{"compound": "ZnInAlOx glass (Zn:In:Al = 54:31:15)", "method": "r2SCAN+rVV10", "remark": "a learned potential made the glass; this method failed its lab check; its conductivities tend to be low", "Allen-Feldman thermal conductivity (100 K) [W/(m K)]": 0.431, "Allen-Feldman thermal conductivity (150 K) [W/(m K)]": 0.556, "Allen-Feldman thermal conductivity (200 K) [W/(m K)]": 0.641, "Allen-Feldman thermal conductivity (250 K) [W/(m K)]": 0.699, "Allen-Feldman thermal conductivity (400 K) [W/(m K)]": 0.787, "Allen-Feldman thermal conductivity (500 K) [W/(m K)]": 0.813}
{"compound": "silicon calcium oxide glass (Ca/(Si+Ca) = 0.05)", "method": "r2SCAN+rVV10", "remark": "a learned potential made the glass; this method failed its lab check; its conductivities tend to be low", "Allen-Feldman thermal conductivity (100 K) [W/(m K)]": 0.482, "Allen-Feldman thermal conductivity (150 K) [W/(m K)]": 0.668, "Allen-Feldman thermal conductivity (200 K) [W/(m K)]": 0.798, "Allen-Feldman thermal conductivity (250 K) [W/(m K)]": 0.892, "Allen-Feldman thermal conductivity (400 K) [W/(m K)]": 1.06, "Allen-Feldman thermal conductivity (500 K) [W/(m K)]": 1.12}
{"compound": "Ge–Sb–Se glass (9 at.% Ge, 16 at.% Sb and 75 at.% Se)", "method": "r2SCAN+rVV10", "remark": "a learned potential made the glass; this method failed its lab check; its conductivities tend to be low", "Allen-Feldman thermal conductivity (100 K) [W/(m K)]": 0.126, "Allen-Feldman thermal conductivity (150 K) [W/(m K)]": 0.132, "Allen-Feldman thermal conductivity (200 K) [W/(m K)]": 0.134, "Allen-Feldman thermal conductivity (250 K) [W/(m K)]": 0.136, "Allen-Feldman thermal conductivity (400 K) [W/(m K)]": 0.137, "Allen-Feldman thermal conductivity (500 K) [W/(m K)]": 0.137}
{"compound": "As–Te–Se–S glass (16 at.% As, 10 at.% Te, 48 at.% Se and 26 at.% S)", "method": "r2SCAN+rVV10", "remark": "a learned potential made the glass; this method failed its lab check; its conductivities tend to be low", "Allen-Feldman thermal conductivity (100 K) [W/(m K)]": 0.125, "Allen-Feldman thermal conductivity (150 K) [W/(m K)]": 0.130, "Allen-Feldman thermal conductivity (200 K) [W/(m K)]": 0.132, "Allen-Feldman thermal conductivity (250 K) [W/(m K)]": 0.134, "Allen-Feldman thermal conductivity (400 K) [W/(m K)]": 0.135, "Allen-Feldman thermal conductivity (500 K) [W/(m K)]": 0.135}